Calculated properties

Al8C3N4 in R-3m, temperature: 300 K by r²SCAN (remark: metallic, and in good metals electrons carry most of the heat; the lattice part leaves out scattering by electrons, so may be too high) => intragranular κ_lat along the a axis (grain size 100 nm) 35 W/m-K, lattice contribution to the thermal conductivity along b within one grain of size 100 nm 35 W/m-K, lattice thermal conductivity κL of an individual 100 nm crystallite along the c axis 15 W/m-K
BaZn2(AsO4)2 in R-3, temperature: 300 K by r²SCAN => intragranular κ_lat along the a axis (grain size 100 nm) 2.3 W/m-K, lattice contribution to the thermal conductivity along b within one grain of size 100 nm 2.3 W/m-K, lattice thermal conductivity κL of an individual 100 nm crystallite along the c axis 1.1 W/m-K
SrCaMgSbAs in Cmc21, temperature: 300 K by r2SCAN+rVV10 => intragranular κ_lat along the a axis (grain size 100 nm) 2.1 W/m-K, lattice contribution to the thermal conductivity along b within one grain of size 100 nm 1.2 W/m-K, lattice thermal conductivity κL of an individual 100 nm crystallite along the c axis 1.7 W/m-K
La2OSeF2 in P63/m, at 600 K by r²SCAN => intragranular κ_lat along the a axis (grain size 100 nm) 0.87 W/m-K, lattice contribution to the thermal conductivity along b within one grain of size 100 nm 0.87 W/m-K, lattice thermal conductivity κL of an individual 100 nm crystallite along the c axis 2.5 W/m-K
Ba3Ca2Si2N6 in C2/c, temperature: 600 K by r²SCAN => intragranular κ_lat along the a axis (grain size 100 nm) 1.4 W/m-K, lattice contribution to the thermal conductivity along b within one grain of size 100 nm 1.2 W/m-K, lattice thermal conductivity κL of an individual 100 nm crystallite along the c axis 1.4 W/m-K
KCuO in I4/mmm, at 300 K by r²SCAN => intragranular κ_lat along the a axis (grain size 100 nm) 2.2 W/m-K, lattice contribution to the thermal conductivity along b within one grain of size 100 nm 2.2 W/m-K, lattice thermal conductivity κL of an individual 100 nm crystallite along the c axis 2.1 W/m-K
Zn2(SO3)(SO4) in P-1, temperature: 300 K by r²SCAN => intragranular κ_lat along the a axis (grain size 100 nm) 1.1 W/m-K, lattice contribution to the thermal conductivity along b within one grain of size 100 nm 1.4 W/m-K, lattice thermal conductivity κL of an individual 100 nm crystallite along the c axis 1.7 W/m-K
Sr3Al3TaSi2O14 in P321, at 300 K by r²SCAN => intragranular κ_lat along the a axis (grain size 100 nm) 1.9 W/m-K, lattice contribution to the thermal conductivity along b within one grain of size 100 nm 1.9 W/m-K, lattice thermal conductivity κL of an individual 100 nm crystallite along the c axis 3.0 W/m-K